First-principles data

formula & system & method & remark & result \\
\hline
Co(acac)2 adsorbed on Al/Co-terminated CoAl(110) precovered with 4.4 C2H5 per nm² & 1.6 nm² cell, acac: acetylacetonate & RPBE//rev-vdW-DF2 & the same calculation in rev-vdW-DF2 missed its lab check on clean surfaces & adsorption energy (negative values indicate binding) 0.58 eV \\
CH$_{4}$ on clean Si(100)-p(2×2) with buckled dimers & molecular adsorption, coverage 0.85 nm⁻² & HSE06-D3//r²SCAN+rVV10 & the same calculation in r2SCAN+rVV10 missed its lab check & E$_{ads}$ (negative for stable adsorption) -0.24 eV \\
polar orthorhombic (Pca21) ZrO2 with Y on 9.38% of the cation sites and V on 9.38% of the cation sites & stress-free, one quasi-random Zr26Y3V3O64 cell & HSE06 & not checked against measurements; the polar phase is strongly distorted & a-axis lattice constant 5.354 Å; unit-cell edge b 5.056 Å; unit-cell parameter c 5.101 Å \\
isolated system of one neutral potassium atom and one neutral rubidium atom & state: lowest found, energy reference: free atoms & scalar-relativistic MP2 & not checked against measurements & interaction potential at an internuclear distance of 2.6 Å 0.847 eV; interaction potential at an internuclear distance of 2.8 Å 0.404 eV; interaction potential at an internuclear distance of 3 Å 0.114 eV; interaction potential at an internuclear distance of 3.25 Å -0.127 eV; interaction potential at an internuclear distance of 3.5 Å -0.275 eV \\